Computed values

When gaseous WO (name: tungsten monoxide) is calculated with ωB97M-V//ωB97X-D3(BJ) (remark: a ground state's spin is unsure), the ground-state spin multiplicity is 3. When the cross-layer V_Se–P_Se complex in freestanding single-layer 2H-WSe2 is calculated with rev-vdW-DF2, the most stable charge with Fermi level in mid gap is -1 e. We ran a collision-limit estimate on CCSD(T)//PBE0-D3(BJ) on the gas-phase reaction SnCl3(NCO) → SnCl3 + NCO (remark: not checked against measurements) and found that its log10 of an upper bound on the high-pressure rate constant in s⁻¹ (200 °C) is -20.1, its log10 of an upper bound on the high-pressure rate constant in s⁻¹ (300 °C) is -13.4 and its log10 of an upper bound on the high-pressure rate constant in s⁻¹ (400 °C) is -8.7. When a surface W atom (bonded to H and 10 W; level with the adsorbate-free surface's top heavy atom; one of 3 alike) beside adsorbed atomic H on bare W(110) (coverage 0.88 per nm²) is calculated with r2SCAN ΔSCF on r2SCAN+rVV10 geometries (remark: its lab check passed, but had no case like this), the core-level W 4f7/2 binding energy (from the Fermi level, calibrated to one measured line) is 31.23 eV, the core-level W 4f7/2 binding-energy shift (relative to the substrate's own line) is -0.16 eV, the initial-state part of the W 4f7/2 shift (relative to the substrate's own line) is 0.02 eV and the final-state (screening) part of the W 4f7/2 shift (relative to the substrate's own line) is -0.18 eV. When O_i in cristobalite-like germanium(IV) selenide (I-42d) is calculated with HSE06 hybrid DFT, the distance from the O atom to its nearest neighbour, Ge (charge +2) is 1.79 Å and the distance from the O atom to its nearest neighbour, Ge (charge -2) is 1.82 Å. We ran HSE06 (partly with r2SCAN force constants) + T-matrix and Boltzmann transport on Ga_C in 4H-carborundum (P6_3mc) (4H polytype, hexagonal (h) C site, charge +2, 3 unpaired electrons, no free-carrier scattering, 1e20 defects/cm³, averaged over directions) (remark: the same calculation in r2SCAN missed its lab check on dopants that give free carriers; the defect's scattering is probably a little low; leaves out scattering by the defect's spin or reorientation; from a small supercell, whose images affect the defect strongly) and found that its reduction of the lattice thermal conductivity at 300 K is 64 % and its added thermal resistivity at 300 K is 3.7 m K/kW. We ran ωB97M-V/SMD//B3LYP-D4 on the second transition state for H3PO4-assisted hydrolysis of the Si–N bond in the silicon nitride cluster model SiH(OH)2-NHSiH3 in aqueous solution (3 further explicit waters, etchant at 1 mol/L, associative path; at this point: H transfer) and found that its Si-N Wiberg bond order (bond to the leaving group) is 0.40, its intrinsic atomic orbital charge on the central Si is 1.60 e and its intrinsic atomic orbital charge on the leaving N is -0.94 e. When the initial uptake of HfCl4 after the inhibitor butyltrihydroxysilane (100 Pa; a layer with a one-molecule gap in each cell wherever it stays) on pristine W(110) compared with an amorphous Si3N4 surface carrying 4.3 NH2 and 4.3 NH groups per nm² (precursor at 10 Pa) is calculated with transition-state theory on rev-vdW-DF2//r2SCAN+rVV10 (no better than guessing on published processes) (remark: this method missed its lab check on sticking probabilities; first steps on ideal surfaces, not a film's selectivity; one patch of a glass that a learned potential made; the slab has a lower form; this approach missed its lab check on selectivity; uptake on Si3N4 may be too high; uptake on W(110) is rough), the log10 of the uptake rate on W(110) over that on Si3N4 (150 °C) is -10.2, the log10 of the uptake rate on W(110) over that on Si3N4 (250 °C) is -9.2 and the log10 of the uptake rate on W(110) over that on Si3N4 (350 °C) is -8.5. When gaseous InMeCl2 (name: dichloro(methyl)indium) is calculated with ωB97M-V//ωB97X-D3(BJ) (remark: not checked against measurements), the vertical ionization energy is 10.79 eV, the adiabatic ionization energy is 9.89 eV, the vertical electron affinity is 0.17 eV, the adiabatic electron affinity is 1.60 eV and the anion vertical detachment energy is 2.63 eV. We ran r2SCAN+rVV10 on polar orthorhombic Hf0.5Zr0.5O2 (space group 29) with cation-site Lu at 6.25% and compensating O vacancies on 1.56% of the O sublattice ((111) film at 0% biaxial strain, one quasi-random Hf15Zr15Lu2O63 cell, single domain, axis 1 the long one and 3 along the polarization as counted from fluorite) (remark: not checked against measurements) and found that its piezoelectric constant e33 is -1.27 C/m², its piezoelectric constant e31 is -1.23 C/m², its piezoelectric constant e32 is -1.48 C/m², its piezoelectric constant e15 is -0.17 C/m² and its piezoelectric constant e24 is 0.67 C/m². We ran HSE06-D3(BJ)//r2SCAN+rVV10 on the reaction N-H* + Mo(NtBu)2(NMe2)2 → N-Mo(NtBu)2(NMe2)* + HNMe2 (Mo(NtBu)2(NMe2)2 = bis(tert-butylimido)bis(dimethylamido)molybdenum) on AlN(0001) with three NH2 and one NH3 per four surface Al atoms (1.00 nm² cell) (remark: not checked against measurements; the polar slab has an unscreened field) and found that its reaction energy (from the separated reactants to the separated products) is -0.74 eV. We ran r2SCAN+rVV10 on SrTiO3 (perovskite, 8 f.u. cell, 1 Ge in place of Ti) (stress-free, space group R-3) (remark: not checked against measurements; its symmetry isn't settled) and found that its largest displacement of O from its ideal site is 0.11 Å.